First-principles data

## Pd2V5Mo2N6(0001) [P3m1, no. 156]
RPBE results
RPBE adsorption energy of H: -0.17 eV

## Ba12Ru3O17(001) [Immm, no. 71], slab: large
RPBE results
RPBE adsorption energy of H: -0.17 eV
ΔE_ads(CO) at the RPBE level: -0.81 eV
E_ads(H) − E_ads(CO) (RPBE): 0.63 eV